Simulation summary

r2SCAN+U run on cobalt manganite (CoMn2O4) (I4_1/amd) finished: average linear thermal expansion coefficient at 300 K from r2SCAN+U in the full quasi-harmonic approximation = 7.3 ppm/°C, absolute ratio of negative- to positive-Grüneisen mode contributions to thermal expansion at 300 K, calculated with r²SCAN+U = 1 %; vs measured: CoMn2O4 (spinel, I41/amd): linear thermal expansion coefficient 7 10⁻⁶/K
r2SCAN+U run on Sr2GdMoO6 (P2_1/c) finished: average linear thermal expansion coefficient at 300 K from r2SCAN+U in the full quasi-harmonic approximation = 7.4 ppm/°C, absolute ratio of negative- to positive-Grüneisen mode contributions to thermal expansion at 300 K, calculated with r²SCAN+U = 1 %
r2SCAN+U run on Ba4Ag2O7 (P2_1/c) finished: average linear thermal expansion coefficient at 300 K from r2SCAN+U in the full quasi-harmonic approximation = 16.5 ppm/°C, absolute ratio of negative- to positive-Grüneisen mode contributions to thermal expansion at 300 K, calculated with r²SCAN+U = 0.00 %
r2SCAN+U run on ZnNi9O10 (P-1) finished: average linear thermal expansion coefficient at 300 K from r2SCAN+U in the full quasi-harmonic approximation = 10.3 ppm/°C, absolute ratio of negative- to positive-Grüneisen mode contributions to thermal expansion at 300 K, calculated with r²SCAN+U = 0.00 %
r2SCAN+U run on SrBi3Fe3TiO12 (R3) finished: average linear thermal expansion coefficient at 300 K from r2SCAN+U in the full quasi-harmonic approximation = 8.9 ppm/°C, absolute ratio of negative- to positive-Grüneisen mode contributions to thermal expansion at 300 K, calculated with r²SCAN+U = 3 %
r2SCAN+U run on Li4Cr5Ti3O16 (P2/m) finished: average linear thermal expansion coefficient at 300 K from r2SCAN+U in the full quasi-harmonic approximation = 9.9 ppm/°C, absolute ratio of negative- to positive-Grüneisen mode contributions to thermal expansion at 300 K, calculated with r²SCAN+U = 0.00 %